Calculated properties

| formula | case | theory | remark | reaction threshold energy from thermochemistry at 0 K [eV] |
|---|---|---|---|---|
| gas-phase dissociative ionization e⁻ + Si2H5(NiPr2) → SiH3SiH2N(CH(CH3)2)CHCH3⁺ + CH3 + 2 e⁻ | parent molecule: (diisopropylamino)disilane | ωB97M-V//ωB97X-D3(BJ) | not checked against measurements | 8.45 |
| gas-phase dissociative electron attachment e⁻ + n-Si4H10 → SiH3SiH2SiH2SiH2 + H⁻ | parent molecule: tetrasilane | PBE0-D3(BJ)//ωB97X-D3(BJ) | not checked against measurements | 2.97 |
| the gas-phase dissociative electron attachment e⁻ + SiH(NMe2) → SiH + NMe2⁻ | - | PBE0-D3(BJ)//ωB97X-D3(BJ) | not checked against measurements | 3.54 |
| dissociative attachment process e + AlCl2 → Cl⁻ + AlCl in the gas phase | - | r2SCAN-D4//ωB97X-D3(BJ) | not checked against measurements | -0.24 |
| gas-phase dissociative electron attachment e⁻ + SiCl3(OSiMe3) → SiCl3⁻ + OSiMe3 | - | r2SCAN-D4//ωB97X-D3(BJ) | not checked against measurements | 2.85 |
| gas-phase dissociative ionization e⁻ + Rh(CO)(PMe3) → Rh(PMe3) + CO⁺ + 2 e⁻ | - | ωB97M-V//ωB97X-D3(BJ) | not checked against measurements | 15.85 |
| gas-phase dissociative electron attachment e⁻ + Ir(C5Me5)(CO) → Ir(CO)⁻ + C5Me5 | - | ωB97M-V//ωB97X-D3(BJ) | not checked against measurements; a ground state's spin is unsure | 2.38 |
| gas-phase ion-pair formation e⁻ + SiF3(SMe) → SiF3⁻ + SMe⁺ + e⁻ | - | r2SCAN-D4//ωB97X-D3(BJ) | not checked against measurements | 10.73 |
| electron-impact cracking of SnH2(C2H4) gas to SnH(C2H4)⁺ + H + 2e⁻ | - | CCSD(T)//ωB97X-D3(BJ) | not checked against measurements | 9.21 |
| gas-phase dissociative ionization e⁻ + WCl5(NCMe) → WCl5 + MeCN⁺ + 2 e⁻ | NCMe: acetonitrile | PBE0-D3(BJ)//ωB97X-D3(BJ) | not checked against measurements | 12.63 |
| the gas-phase dissociative electron attachment e⁻ + Ti(NMe2)2(OH)2 → Ti(NMe2)2(OH) + OH⁻ | - | ωB97M-V//ωB97X-D3(BJ) | not checked against measurements | 2.97 |
| the gas-phase dissociative ionization e⁻ + CoCl2 → CoCl + Cl⁺ + 2 e⁻ | - | PBE0-D3(BJ)//ωB97X-D3(BJ) | not checked against measurements | 17.22 |
| OCH2CF3⁺ (rearranged structure) + GeCl3⁻ ion-pair channel of electron collisions with GeCl3(OCH2CF3) in the gas phase | - | r2SCAN-D4//ωB97X-D3(BJ) | not checked against measurements | 7.60 |
| electron-impact cracking of NbF5 gas to NbF4⁺ + F + 2e⁻ | - | CCSD(T)//ωB97X-D3(BJ) | not checked against measurements | 13.52 |
| SH⁺ + Nb(SH) + 2e⁻ fragmentation channel of gas-phase Nb(SH)2 under electron impact | - | CCSD(T)//ωB97X-D3(BJ) | not checked against measurements | 14.13 |
| gas-phase DEA channel GaCl2(AsH3) + e⁻ → GaCl2⁻ + AsH3 | - | B2GP-PLYP-D3(BJ)//ωB97X-D3(BJ) | not checked against measurements | -2.62 |
| the gas-phase ion-pair formation e⁻ + AlH2(NEt2) → AlH(NEt2)⁺ + H⁻ + e⁻ | - | ωB97M-V//ωB97X-D3(BJ) | not checked against measurements | 8.88 |
| reaction MgF(NH2)(g) + e⁻ → Mg(NH2)⁺(g) + F⁻(g) + e⁻ | - | ωB97M-V//ωB97X-D3(BJ) | not checked against measurements | 9.78 |
| the gas-phase dissociative electron attachment e⁻ + Ir(CO) → Ir⁻ + CO | - | r2SCAN-D4//ωB97X-D3(BJ) | not checked against measurements | 1.55 |
| appearance of O⁺ from gaseous TeO2 under electron impact (co-products: TeO + 2 e⁻) | - | PBE0-D3(BJ)//ωB97X-D3(BJ) | not checked against measurements | 17.34 |
| electron-impact cracking of GeBrI2 gas to GeI2⁺ + Br + 2e⁻ | - | PBE0-D3(BJ)//ωB97X-D3(BJ) | not checked against measurements | 10.64 |
| electron-impact fragmentation of Ge(O)H2 gas into a rearranged Ge(O)H⁺ cation and the atomic anion H⁻ | - | B2GP-PLYP-D3(BJ)//ωB97X-D3(BJ) | not checked against measurements | 8.00 |
| gas-phase dissociative ionization e⁻ + ZnEt(NHMe) → Zn(NHMe) + C2H5⁺ + 2 e⁻ | - | B2GP-PLYP-D3(BJ)//ωB97X-D3(BJ) | not checked against measurements | 11.00 |
| gas-phase dissociative ionization e⁻ + Ti(iPr)(OMe)3 → Ti(iPr)(OMe)2 + OCH3⁺ (rearranged) + 2 e⁻ | - | ωB97M-V//ωB97X-D3(BJ) | not checked against measurements | 11.47 |